When rutile GeO2 (P42/mnm) with Nb at 4.17% of the Ge positions and a dopant density of 1.5 × 10²¹ /cm³ (periodic dopants in charge state q = 0, undoped lattice parameters from r2SCAN, w/o SOC) is calculated with HSE06 on r²SCAN geometries (remark: not checked against measurements), the mean energy of the second-lowest minority-spin Nb d level in the conduction band (above the valence band edge) is 6.06 eV, the bottom of the second-lowest minority-spin Nb d level in the conduction band (above the valence band edge) is 6.03 eV, the top of the second-lowest minority-spin Nb d level in the conduction band (above the valence band edge) is 6.10 eV, the filling of the second-lowest minority-spin Nb d level in the conduction band is 0.0 % and the share on Nb of the second-lowest minority-spin Nb d level in the conduction band is 75 %.